First-principles data

formula & symmetry & functional & per-axis rms displacement of Sr atoms from equilibrium at 298 K [Å] & per-axis rms displacement of P atoms from equilibrium at 298 K [Å] \\
\hline
P$_3$Sr & C2/m & r2SCAN & 0.106 & 0.097 \\